First-principles data

LaGa5Pb (P4/nmm) | GGA-PBEsol | magnetization M 0.00 μB/atom
Cu<sub>6</sub>PtO<sub>8</sub> (C2/m), (001) surface, slab: large | r²SCAN | r2SCAN E<sub>ad</sub>(H<sub>2</sub>O) -1.04 eV | r2SCAN E<sub>ad</sub>(NH<sub>3</sub>) -1.71 eV | E<sub>ads</sub>(H<sub>2</sub>O) − E<sub>ads</sub>(NH<sub>3</sub>) (r2SCAN) 0.67 eV
NbTe<sub>2</sub>I<sub>2</sub> (C2/m) | optB86b-vdW | magnetization M 0.00 μB/atom
reidite (ZrSiO<sub>4</sub>) (I4<sub>1</sub>/a) | HSE | formation energy from the elements -3.21 eV/atom; vs observed: ZrSiO4 (zircon, I41/amd): formation enthalpy = -2033.4 kJ/mol, or -3.5125 eV/atom
AuGa15As15I (Cm), (010) surface | r²SCAN | surface energy 0.55 J/m²
LiBaLaWO6 (R3) | HSE | theoretical bandgap energy 4.62 eV
BaCuGe (Pnma), (100) surface | r²SCAN | surface energy 0.73 J/m²
Hf<sub>2</sub>IrN<sub>2</sub> (I4/mmm), neutral missing nitrogen atom (v<sub>N</sub>), N-rich chemical potentials | r²SCAN | E<sub>f</sub> 3.46 eV
MgAl<sub>2</sub>GeP<sub>4</sub> (Pmn2<sub>1</sub>) | r²SCAN | formation energy from the elements -0.57 eV/atom
Na<sub>2</sub>Ca<sub>6</sub>Mn<sub>8</sub>Si<sub>15</sub>H<sub>3</sub>O<sub>42</sub>(BO<sub>3</sub>) (P1), (001) surface | r2SCAN+U (remark: may be polar) | surface energy 1.01 J/m²
W<sub>2</sub>AlSi<sub>3</sub> (P4mm), (001) surface | r²SCAN | surface energy 2.24 J/m²
KIr2B2 (I4/mmm) | r2SCAN+rVV10 | ρ 8.27 g cm⁻³ | E<sub>compound</sub> − E<sub>competing</sub> phases -49 meV/atom | cohesive energy per atom 6.02 eV/atom | electronic DOS g(E<sub>F</sub>) 0.24 per eV per atom